Computed values

Crystal, Case, Method, Remark, Result
AlHF(a) → AlF(a) + H(a) on IrAl(110)-Al/Ir, -, harmonic transition-state theory on RPBE//rev-vdW-DF2, a bond is so stretched that an adsorbate may be little more than its pieces, log10 of the forward rate constant in s⁻¹ at 200 °C 12.2; log10 of the forward rate constant in s⁻¹ at 300 °C 12.4; log10 of the forward rate constant in s⁻¹ at 400 °C 12.5
MoO2Cl(ads) → MoOCl(ads) + O(ads) on the Mo(110) surface, -, harmonic transition-state theory on r2SCAN+rVV10//rev-vdW-DF2, the same calculation in rev-vdW-DF2 missed its lab check on barriers, "log10 of the forward rate constant in s⁻¹ at 200 °C 8.7; log10 of the forward rate constant in s⁻¹ at 300 °C 9.4; log10 of the forward rate constant in s⁻¹ at 400 °C 9.9; log10 of the reverse rate constant in s⁻¹ at 300 °C, per site at unit coverages 4.2"
CHCO(ads) → CHC(ads) + O(ads) on the Ru(10-15) surface, -, harmonic transition-state theory on r2SCAN+rVV10//rev-vdW-DF2, the same calculation in rev-vdW-DF2 missed its lab check on barriers, "log10 of the forward rate constant in s⁻¹ at 200 °C 5.7; log10 of the forward rate constant in s⁻¹ at 300 °C 6.9; log10 of the forward rate constant in s⁻¹ at 400 °C 7.8; log10 of the reverse rate constant in s⁻¹ at 300 °C, per site at unit coverages -4.9"
CH3CH2CH2CH3(ads) → CH3CH2CH2CH2(ads) + H(ads) on the Rh(211) surface, -, harmonic transition-state theory on r2SCAN+rVV10//rev-vdW-DF2, the same calculation in rev-vdW-DF2 missed its lab check on barriers; the slab's lower magnetic state isn't used, "log10 of the forward rate constant in s⁻¹ at 200 °C 8.5; log10 of the forward rate constant in s⁻¹ at 300 °C 9.1; log10 of the forward rate constant in s⁻¹ at 400 °C 9.6; log10 of the reverse rate constant in s⁻¹ at 300 °C, per site at unit coverages 5.9; log10 of the fraction of gas-phase collisions with the surface that lead to reaction at 300 °C 0.0"
the reaction COH* → CO* + H* on N/Ti-terminated TiN(100), -, harmonic transition-state theory on optB88-vdW//rev-vdW-DF2, the same calculation in rev-vdW-DF2 missed its lab check on barriers, "log10 of the forward rate constant in s⁻¹ at 200 °C 4.6; log10 of the forward rate constant in s⁻¹ at 300 °C 6.0; log10 of the forward rate constant in s⁻¹ at 400 °C 6.9; log10 of the reverse rate constant in s⁻¹ at 300 °C, per site at unit coverages -4.7"
Mo(OH)Cl4_ads + H_ads → MoCl4_ads + H2O_ads on the Si termination of hexagonal MoSi2(10-11), -, harmonic transition-state theory on rev-vdW-DF2, "this method missed its lab check on barriers; the surface itself rearranges; the saddle is only one stage's, and another may be higher; DFT didn't follow the whole path", "log10 of the forward rate constant in site⁻¹ s⁻¹ at 200 °C and unit coverages -6.8; log10 of the forward rate constant in site⁻¹ s⁻¹ at 300 °C and unit coverages -3.3; log10 of the forward rate constant in site⁻¹ s⁻¹ at 400 °C and unit coverages -0.9; log10 of the reverse rate constant in s⁻¹ at 300 °C, per site at unit coverages 5.2"
"SiFCH3(ads) → CH3(ads) + SiF(ads) on RhSi(011) with Si termination, MnP structure type, axes b < a < c", -, harmonic transition-state theory on optB88-vdW//rev-vdW-DF2, the same calculation in rev-vdW-DF2 missed its lab check on barriers, "log10 of the forward rate constant in s⁻¹ at 200 °C 3.2; log10 of the forward rate constant in s⁻¹ at 300 °C 4.9; log10 of the forward rate constant in s⁻¹ at 400 °C 6.1; log10 of the reverse rate constant in s⁻¹ at 300 °C, per site at unit coverages 5.4"
the reaction AlH(Me-amd)* → Al(Me-amd)* + H* on Ir(111), "Me-amd: N,N'-dimethylacetamidinate", harmonic transition-state theory on r2SCAN+rVV10//rev-vdW-DF2, the same calculation in rev-vdW-DF2 missed its lab check on barriers; a bond is so stretched that an adsorbate may be little more than its pieces, log10 of the forward rate constant in s⁻¹ at 200 °C 11.5; log10 of the forward rate constant in s⁻¹ at 300 °C 11.8; log10 of the forward rate constant in s⁻¹ at 400 °C 12.0
reaction CN* → C* + N* on Si-terminated C49-TiSi2(021) (axes a < c < b), -, harmonic transition-state theory on r2SCAN+rVV10//rev-vdW-DF2, the same calculation in rev-vdW-DF2 missed its lab check on barriers, "log10 of the forward rate constant in s⁻¹ at 200 °C 6.3; log10 of the forward rate constant in s⁻¹ at 300 °C 7.5; log10 of the forward rate constant in s⁻¹ at 400 °C 8.4; log10 of the reverse rate constant in s⁻¹ at 300 °C, per site at unit coverages -5.7"
the reaction NH2* → NH* + H* on Si-terminated CoSi2(111), -, harmonic transition-state theory on rev-vdW-DF2, this method missed its lab check on barriers, "log10 of the forward rate constant in s⁻¹ at 200 °C -1.0; log10 of the forward rate constant in s⁻¹ at 300 °C 1.5; log10 of the forward rate constant in s⁻¹ at 400 °C 3.3; log10 of the reverse rate constant in s⁻¹ at 300 °C, per site at unit coverages 7.4"
the reaction SiI2CH3* → CH3* + SiI2* on Cu(111), -, harmonic transition-state theory on RPBE//rev-vdW-DF2, "the barrier may be too low, as DFT didn't follow the whole path", "log10 of the forward rate constant in s⁻¹ at 200 °C -3.8; log10 of the forward rate constant in s⁻¹ at 300 °C -0.9; log10 of the forward rate constant in s⁻¹ at 400 °C 1.1; log10 of the reverse rate constant in s⁻¹ at 300 °C, per site at unit coverages -0.1"